Calculated properties

## tetragonal Lu2TaNbO8 (space group I-4m2)
DFT (PBE) results
energy of mixing from LuNbO4 and LuTaO4 in the I41/amd structure: 0.045 meV/atom